* V5Cu in Cmmm, No. 65: PET-MAD-S 1.6 (machine-learned potential) (remark: without LO-TO splitting) highest Γ-point phonon frequency 277 1/cm
* CrB-type VB in Cmcm: optB88-vdW (remark: without LO-TO splitting) highest Γ-point phonon frequency 747 1/cm
* Ga2Sb2SeSTe4 in P2/m: rVV10 (remark: without LO-TO splitting) highest Γ-point phonon frequency 194 1/cm
* TiTaAl in P63/mmc, No. 194: PET-MAD-S 1.6 (machine-learned potential) (remark: without LO-TO splitting) highest Γ-point phonon frequency 365 1/cm
* Ga2AlN2As in P3m1, No. 156: PET-MAD-S 1.6 (machine-learned potential) (remark: without LO-TO splitting) highest Γ-point phonon frequency 693 1/cm
* BeCd3S4 in P-43m, No. 215, biaxially strained by +0.5% in the (001) plane: DFT (PBEsol) (remark: without LO-TO splitting) highest Γ-point phonon frequency 473 1/cm
* BaCaB2O5 in C2, No. 5: DFT (PBEsol) (remark: without LO-TO splitting) highest Γ-point phonon frequency 1325 1/cm
* TaCoIr2 in I-4m2, No. 119: MACE-MPA-0 (machine-learned potential) (remark: without LO-TO splitting) highest Γ-point phonon frequency 169 1/cm
* Zn2SiGeSe6 in R3, No. 146: r2SCAN+D3(BJ) (remark: without LO-TO splitting) highest Γ-point phonon frequency 361 1/cm
* MgInAlO4 in R3m, No. 160: MACE-MPA-0 (machine-learned potential) (remark: without LO-TO splitting) highest Γ-point phonon frequency 670 1/cm
* CsRbCaBr4 in I4mm: r2SCAN meta-GGA (remark: without LO-TO splitting) highest Γ-point phonon frequency 225 1/cm
* NaLiBe2Bi2 in P-3m1, No. 164: r2SCAN meta-GGA (remark: without LO-TO splitting) highest Γ-point phonon frequency 431 1/cm